Relaxed structures from a DFT study of interstitial Li at the 30° Shockley partial in C (Fd-3m)

They can include metastable forms and reference structures, such as a clean host or a free molecule. Learned potentials proposed many of the starting structures, and made any amorphous part.

The defect in the dipole's cell (C576Li, charge -1), relaxed in r2SCAN:
577
Lattice="13.4648 -12.3769 0.6472 12.7765 12.3769 -0.4994 0 0 10.0687" pbc="T T T"
C 7.862 4.353 -0.153
C 7.864 5.912 -0.162
C 10.814 3.851 -0.054
C 16.618 4.386 -0.083
C 16.61 5.916 -0.089
C 9.337 6.425 -0.097
C 18.055 6.433 -0.132
C 9.356 7.975 -0.07
C 9.402 1.782 -0.023
C 13.773 1.802 0.004
C 10.848 2.309 -0.018
C 15.208 2.324 -0.022
C 15.179 3.863 -0.05
C 12.268 4.368 -0.044
C 12.259 5.908 -0.049
C 13.713 6.422 -0.047
C 13.723 7.962 -0.029
C 10.828 8.483 -0.026
C 15.172 8.472 -0.041
C 10.875 10.027 0.03
C 15.196 10.011 -0.003
C 12.339 10.544 0.045
C 8.116 -0.292 0.133
C 9.507 0.237 0.075
C 8.141 -1.853 0.204
C 18.403 -4.346 0.311
C 6.736 -3.941 0.31
C 6.735 -2.455 0.302
C 5.281 -4.428 0.373
C 19.913 -3.859 0.437
C 3.853 -1.859 0.47
C 20.074 -2.406 0.602
C 3.885 -0.28 0.563
C 2.504 0.252 0.628
C 21.454 -1.857 0.712
C 2.629 1.817 0.746
C 25.881 -0.264 0.772
C 24.461 0.264 0.81
C 4.13 2.318 0.807
C 21.542 -0.226 0.917
C 4.163 3.865 0.867
C 21.668 2.387 0.993
C 21.682 3.91 1.006
C 5.646 4.358 0.983
C 20.232 1.902 1.108
C 8.61 3.839 1.146
C 18.787 4.411 1.103
C 18.783 5.931 1.102
C 7.139 6.419 1.075
C 6.026 -0.436 1.202
C 7.183 1.745 1.157
C 15.946 1.812 1.236
C 8.64 2.293 1.19
C 17.373 2.343 1.186
C 13.003 3.855 1.223
C 17.35 3.88 1.162
C 10.074 4.362 1.185
C 14.449 4.372 1.211
C 10.068 5.908 1.179
C 14.439 5.909 1.205
C 11.532 6.422 1.208
C 15.886 6.424 1.183
C 11.547 7.966 1.231
C 15.891 7.956 1.196
C 13.008 8.479 1.244
C 14.575 -0.255 1.321
C 18.901 -0.224 1.286
C 11.656 0.252 1.329
C 16.005 0.268 1.289
C 11.592 1.795 1.264
C 13.035 2.314 1.253
C 13.045 10.023 1.289
C 14.497 10.538 1.286
C 11.749 -10.543 1.389
C 13.206 -10.027 1.39
C 13.24 -8.484 1.431
C 14.703 -7.972 1.447
C 11.789 -4.375 1.447
C 13.235 -3.858 1.436
C 13.199 -2.317 1.401
C 10.286 -1.815 1.414
C 14.641 -1.799 1.387
C 10.226 -0.272 1.358
C 7.346 0.203 1.352
C 10.35 -7.96 1.47
C 10.354 -6.427 1.478
C 14.715 -6.428 1.464
C 11.801 -5.912 1.458
C 16.181 -5.915 1.495
C 16.175 -4.367 1.48
C 8.886 -3.882 1.493
C 17.644 -3.848 1.518
C 8.86 -2.345 1.462
C 17.629 -2.307 1.451
C 19.121 -1.799 1.536
C 20.222 0.43 1.472
C 19.126 -6.456 1.629
C 7.456 -5.936 1.556
C 7.451 -4.416 1.554
C 6.009 -1.909 1.55
C 20.617 -4.416 1.722
C 4.558 -3.915 1.657
C 4.574 -2.392 1.673
C 22.109 -3.892 1.837
C 4.738 0.214 1.797
C 22.195 -2.339 1.927
C 1.785 -0.27 1.869
C 0.367 0.259 1.908
C 23.653 -1.83 1.964
C 23.751 -0.258 2.059
C 22.369 0.278 2.125
C 4.865 1.766 2.062
C 22.393 1.857 2.202
C 6.386 2.247 2.308
C 6.387 3.821 2.293
C 19.502 3.936 2.347
C 20.959 4.423 2.288
C 18.096 1.846 2.441
C 19.504 2.448 2.353
C 7.864 4.345 2.37
C 16.622 4.384 2.433
C 7.866 5.9 2.36
C 16.612 5.916 2.427
C 9.338 6.42 2.426
C 18.057 6.433 2.385
C 18.126 0.28 2.507
C 9.393 1.78 2.498
C 13.777 1.801 2.52
C 10.845 2.307 2.501
C 15.212 2.322 2.494
C 10.813 3.849 2.464
C 15.182 3.861 2.466
C 12.268 4.367 2.474
C 12.259 5.908 2.469
C 13.714 6.423 2.47
C 9.356 7.97 2.452
C 13.725 7.963 2.489
C 10.83 8.482 2.497
C 15.178 8.475 2.476
C 15.21 10.016 2.513
C 13.913 -10.55 2.635
C 12.459 -1.805 2.647
C 12.403 -0.261 2.594
C 16.732 -0.246 2.568
C 9.467 0.239 2.605
C 13.836 0.258 2.57
C 10.882 10.029 2.556
C 12.341 10.544 2.573
C 11.05 -10.014 2.676
C 15.386 -10.034 2.658
C 11.071 -8.475 2.709
C 15.425 -8.491 2.707
C 12.522 -7.965 2.699
C 12.529 -6.425 2.712
C 9.628 -5.918 2.749
C 13.984 -5.912 2.716
C 9.617 -4.387 2.739
C 13.973 -4.371 2.704
C 11.056 -3.865 2.706
C 15.429 -3.856 2.713
C 11.024 -2.325 2.673
C 15.395 -2.314 2.667
C 8.118 -1.835 2.726
C 16.85 -1.79 2.666
C 8.024 -0.301 2.661
C 16.9 -7.987 2.757
C 8.184 -6.437 2.791
C 16.914 -6.435 2.775
C 18.387 -5.925 2.845
C 18.389 -4.366 2.828
C 6.717 -3.899 2.831
C 6.701 -2.353 2.823
C 5.278 -4.419 2.89
C 19.869 -3.849 2.913
C 19.866 -2.268 2.897
C 3.888 -1.858 2.985
C 21.424 -1.786 3.141
C 3.99 -0.3 3.068
C 2.552 0.247 3.128
C 20.271 0.424 3.175
C 25.874 -0.263 3.303
C 21.589 -0.227 3.337
C 24.455 0.268 3.34
C 2.64 1.812 3.257
C 4.135 2.311 3.32
C 4.165 3.862 3.381
C 20.255 1.9 3.533
C 21.678 2.396 3.491
C 21.686 3.915 3.518
C 5.647 4.357 3.499
C 18.787 4.414 3.629
C 18.782 5.933 3.626
C 7.126 6.44 3.577
C 18.966 -0.209 3.747
C 7.161 1.737 3.685
C 8.633 2.286 3.711
C 17.373 2.342 3.707
C 8.606 3.834 3.666
C 13.003 3.855 3.739
C 17.349 3.881 3.681
C 10.072 4.36 3.704
C 14.448 4.373 3.726
C 10.066 5.907 3.698
C 14.438 5.909 3.721
C 11.531 6.421 3.726
C 15.884 6.425 3.699
C 11.546 7.966 3.749
C 15.889 7.955 3.714
C 14.572 -0.255 3.843
C 11.658 0.252 3.836
C 16.002 0.266 3.813
C 11.593 1.795 3.778
C 15.945 1.812 3.756
C 13.035 2.314 3.768
C 13.008 8.479 3.761
C 13.047 10.023 3.806
C 14.502 10.538 3.801
C 11.748 -10.541 3.911
C 13.205 -10.026 3.91
C 13.239 -8.483 3.949
C 13.198 -2.317 3.915
C 10.287 -1.816 3.925
C 14.642 -1.8 3.903
C 10.232 -0.271 3.864
C 7.27 0.201 3.937
C 10.352 -7.957 3.986
C 14.702 -7.972 3.965
C 10.355 -6.426 3.995
C 14.714 -6.427 3.981
C 11.801 -5.912 3.975
C 16.179 -5.916 4.012
C 11.788 -4.375 3.964
C 16.171 -4.367 3.998
C 8.886 -3.883 4.004
C 13.234 -3.858 3.952
C 17.638 -3.846 4.039
C 8.861 -2.345 3.973
C 17.61 -2.294 3.981
C 19.087 -1.747 4.025
C 19.121 -6.453 4.143
C 7.456 -5.936 4.066
C 7.451 -4.417 4.06
C 20.598 -4.368 4.222
C 4.554 -3.918 4.179
C 4.564 -2.399 4.21
C 5.984 -1.905 4.161
C 22.083 -3.871 4.341
C 22.115 -2.317 4.409
C 1.797 -0.271 4.377
C 4.658 0.221 4.381
C 0.377 0.259 4.415
C 23.612 -1.818 4.466
C 5.97 -0.433 4.526
C 23.695 -0.251 4.587
C 22.254 0.297 4.644
C 4.843 1.776 4.591
C 22.355 1.855 4.719
C 6.379 2.259 4.828
C 6.382 3.827 4.811
C 20.961 4.417 4.804
C 19.534 2.353 4.864
C 19.521 3.897 4.858
C 7.859 4.355 4.883
C 16.617 4.391 4.946
C 7.857 5.919 4.872
C 16.609 5.918 4.941
C 9.33 6.429 4.938
C 18.055 6.435 4.901
C 18.207 0.303 5.012
C 9.402 1.781 5.012
C 13.771 1.802 5.035
C 18.113 1.839 4.952
C 10.848 2.309 5.017
C 15.206 2.325 5.008
C 10.814 3.85 4.981
C 15.178 3.864 4.981
C 12.268 4.367 4.991
C 12.259 5.908 4.986
C 13.713 6.422 4.987
C 9.342 7.983 4.962
C 13.723 7.962 5.006
C 10.82 8.486 5.008
C 15.173 8.472 4.994
C 15.197 10.011 5.033
C 13.918 -10.549 5.15
C 12.393 -0.261 5.109
C 16.761 -0.24 5.072
C 9.507 0.237 5.109
C 13.823 0.258 5.085
C 10.859 10.03 5.062
C 12.333 10.546 5.08
C 11.036 -10.019 5.194
C 15.389 -10.035 5.174
C 11.065 -8.478 5.227
C 15.426 -8.491 5.223
C 12.519 -7.967 5.217
C 12.527 -6.426 5.23
C 13.982 -5.913 5.233
C 13.969 -4.371 5.22
C 11.053 -3.864 5.223
C 15.423 -3.854 5.23
C 11.018 -2.324 5.188
C 15.383 -2.31 5.182
C 8.141 -1.854 5.239
C 12.451 -1.805 5.161
C 16.836 -1.786 5.185
C 8.115 -0.292 5.167
C 16.901 -7.988 5.274
C 8.181 -6.435 5.308
C 16.912 -6.434 5.292
C 9.626 -5.918 5.267
C 9.614 -4.386 5.256
C 18.379 -4.358 5.343
C 6.736 -3.941 5.344
C 6.735 -2.454 5.337
C 18.384 -5.923 5.362
C 5.281 -4.427 5.407
C 19.854 -3.826 5.422
C 19.846 -2.247 5.385
C 3.854 -1.858 5.506
C 3.886 -0.28 5.598
C 21.375 -1.771 5.659
C 2.505 0.252 5.663
C 25.88 -0.263 5.807
C 24.46 0.266 5.844
C 2.629 1.817 5.78
C 4.13 2.319 5.842
C 21.504 -0.219 5.912
C 4.162 3.866 5.902
C 21.666 2.39 6.025
C 21.682 3.913 6.04
C 5.645 4.362 6.017
C 20.227 1.911 6.137
C 18.785 4.417 6.134
C 18.782 5.934 6.135
C 7.12 6.451 6.093
C 6.026 -0.436 6.237
C 7.183 1.745 6.192
C 8.639 2.294 6.224
C 17.363 2.365 6.209
C 8.608 3.842 6.179
C 17.344 3.891 6.187
C 10.072 4.364 6.218
C 14.448 4.373 6.244
C 10.064 5.912 6.212
C 14.438 5.91 6.238
C 11.529 6.424 6.241
C 15.885 6.425 6.217
C 15.891 7.956 6.23
C 14.562 -0.252 6.347
C 18.875 -0.189 6.313
C 15.988 0.275 6.314
C 11.592 1.795 6.297
C 15.938 1.821 6.262
C 13.034 2.315 6.286
C 13.002 3.855 6.256
C 11.542 7.969 6.263
C 13.004 8.48 6.276
C 13.04 10.024 6.321
C 14.496 10.538 6.32
C 11.749 -10.542 6.424
C 13.206 -10.027 6.425
C 13.188 -2.316 6.427
C 10.286 -1.815 6.448
C 14.62 -1.798 6.412
C 10.225 -0.272 6.391
C 7.346 0.203 6.386
C 11.655 0.252 6.362
C 13.239 -8.484 6.465
C 10.35 -7.959 6.504
C 14.702 -7.973 6.482
C 10.353 -6.427 6.513
C 14.713 -6.428 6.498
C 11.8 -5.913 6.492
C 16.176 -5.916 6.53
C 11.786 -4.375 6.481
C 16.164 -4.367 6.514
C 8.886 -3.882 6.528
C 13.23 -3.858 6.468
C 8.86 -2.345 6.496
C 17.578 -2.295 6.49
C 19.049 -1.747 6.515
C 20.206 0.439 6.487
C 7.456 -5.934 6.591
C 7.451 -4.416 6.588
C 17.623 -3.843 6.554
C 6.01 -1.908 6.585
C 19.118 -6.447 6.661
C 20.588 -4.353 6.742
C 4.559 -3.915 6.691
C 4.574 -2.392 6.708
C 4.738 0.215 6.831
C 22.075 -3.867 6.856
C 22.101 -2.322 6.924
C 1.784 -0.27 6.904
C 0.365 0.259 6.941
C 23.611 -1.822 6.976
C 23.737 -0.257 7.086
C 22.354 0.275 7.143
C 4.865 1.767 7.097
C 22.386 1.854 7.232
C 6.386 2.249 7.341
C 6.386 3.825 7.325
C 20.957 4.425 7.322
C 19.494 2.459 7.379
C 19.5 3.942 7.379
C 7.86 4.355 7.397
C 7.859 5.919 7.386
C 18.057 6.434 7.419
C 18.073 0.356 7.495
C 9.393 1.781 7.531
C 18.07 1.882 7.453
C 10.845 2.307 7.535
C 15.208 2.326 7.526
C 10.812 3.85 7.497
C 15.179 3.864 7.499
C 12.267 4.367 7.508
C 16.619 4.389 7.465
C 12.258 5.909 7.502
C 16.611 5.918 7.461
C 9.331 6.43 7.453
C 13.713 6.423 7.504
C 9.345 7.982 7.478
C 13.724 7.964 7.521
C 10.82 8.486 7.524
C 15.177 8.475 7.51
C 15.208 10.016 7.546
C 12.4 -0.259 7.627
C 16.695 -0.224 7.584
C 9.468 0.239 7.64
C 13.83 0.26 7.603
C 13.773 1.803 7.553
C 10.859 10.03 7.579
C 12.329 10.545 7.597
C 13.912 -10.549 7.67
C 11.046 -10.016 7.709
C 15.386 -10.034 7.693
C 11.069 -8.476 7.743
C 15.424 -8.49 7.742
C 12.52 -7.966 7.734
C 12.527 -6.426 7.747
C 13.967 -4.372 7.738
C 11.056 -3.865 7.741
C 15.416 -3.853 7.745
C 11.023 -2.325 7.707
C 15.354 -2.308 7.684
C 12.455 -1.804 7.68
C 16.775 -1.788 7.684
C 8.024 -0.301 7.695
C 16.899 -7.985 7.792
C 8.184 -6.436 7.826
C 16.912 -6.432 7.81
C 9.628 -5.918 7.784
C 13.981 -5.913 7.75
C 9.617 -4.387 7.774
C 8.119 -1.835 7.761
C 18.382 -5.917 7.88
C 5.278 -4.419 7.925
C 18.376 -4.352 7.864
C 6.717 -3.898 7.866
C 6.702 -2.353 7.858
C 19.782 -2.236 7.881
C 19.839 -3.812 7.952
C 3.887 -1.858 8.019
C 3.99 -0.3 8.102
C 21.388 -1.785 8.189
C 2.551 0.247 8.162
C 20.25 0.437 8.154
C 25.869 -0.263 8.333
C 2.64 1.813 8.291
C 21.572 -0.223 8.357
C 24.448 0.265 8.371
C 4.135 2.312 8.354
C 4.166 3.864 8.415
C 21.671 2.391 8.523
C 5.647 4.361 8.532
C 20.243 1.9 8.556
C 21.684 3.913 8.552
C 7.129 6.448 8.606
C 18.839 -0.175 8.669
C 7.161 1.738 8.718
C 8.632 2.289 8.743
C 17.364 2.354 8.738
C 8.605 3.839 8.696
C 17.346 3.885 8.717
C 10.071 4.362 8.735
C 18.785 4.414 8.664
C 10.065 5.91 8.728
C 18.782 5.933 8.661
C 15.884 6.424 8.735
C 15.889 7.954 8.748
C 18.844 -1.628 8.804
C 15.99 0.275 8.845
C 11.594 1.796 8.813
C 15.939 1.818 8.79
C 13.035 2.315 8.803
C 13.003 3.855 8.773
C 14.448 4.373 8.761
C 14.438 5.909 8.756
C 11.53 6.423 8.757
C 11.544 7.967 8.779
C 13.007 8.479 8.792
C 13.043 10.022 8.835
C 14.499 10.538 8.832
C 11.744 -10.543 8.945
C 13.204 -10.026 8.944
C 14.631 -1.796 8.937
C 10.233 -0.27 8.899
C 14.566 -0.251 8.878
C 11.659 0.252 8.872
C 13.238 -8.483 8.984
C 10.351 -7.959 9.02
C 14.702 -7.971 9
C 10.354 -6.427 9.03
C 14.714 -6.426 9.016
C 11.801 -5.912 9.01
C 16.179 -5.911 9.047
C 11.788 -4.374 9
C 16.17 -4.36 9.032
C 8.887 -3.883 9.039
C 13.233 -3.857 8.988
C 8.862 -2.345 9.008
C 13.194 -2.316 8.952
C 17.545 -2.265 8.964
C 10.288 -1.815 8.96
C 7.27 0.202 8.971
C 7.456 -5.936 9.101
C 7.451 -4.417 9.095
C 17.634 -3.824 9.069
C 19.123 -6.447 9.176
C 4.554 -3.919 9.214
C 4.564 -2.399 9.244
C 5.984 -1.905 9.195
C 20.601 -4.36 9.26
C 22.088 -3.872 9.375
C 1.796 -0.271 9.409
C 4.658 0.221 9.414
C 0.375 0.259 9.447
C 22.132 -2.332 9.455
C 23.617 -1.824 9.5
C 5.97 -0.433 9.56
C 23.695 -0.257 9.618
C 4.843 1.776 9.625
C 22.254 0.29 9.683
Li 20.13 -0.839 9.785
C 22.351 1.85 9.754
C 6.384 3.828 9.844
C 20.96 4.413 9.839
C 6.379 2.26 9.861
C 19.53 2.345 9.899
C 19.52 3.893 9.894
C 18.184 0.307 10.033
C 18.106 1.838 9.988
C 12.396 -0.261 10.147
C 16.758 -0.24 10.108
C 13.827 0.258 10.124
C 13.917 -10.55 10.183
C 11.034 -10.022 10.228
C 15.389 -10.035 10.207
C 11.021 -2.324 10.226
C 15.388 -2.307 10.223
C 12.455 -1.804 10.2
C 16.841 -1.784 10.216
C 11.064 -8.479 10.261
C 15.427 -8.49 10.257
C 12.519 -7.968 10.251
C 16.902 -7.986 10.307
C 8.181 -6.437 10.343
C 12.528 -6.426 10.265
C 16.918 -6.43 10.325
C 9.626 -5.919 10.301
C 13.983 -5.912 10.268
C 9.615 -4.386 10.291
C 13.972 -4.37 10.256
C 11.054 -3.864 10.258
C 15.427 -3.851 10.266
C 18.392 -5.916 10.396
